First-principles data

InGaBP3 (Imm2); r2SCAN; average volume per atom 18.7 Å³/atom